Sr2NbTiO6 [I4/m] was studied in PBEsol, where its density equals 5.535 g/cm³, its mean distance to the nearest neighbour equals 2.111 Å, its lattice constant a equals 5.579 Å, its lattice constant c equals 7.942 Å and its mean distance from the Nb site to its 6 nearest neighbours equals 1.996 Å.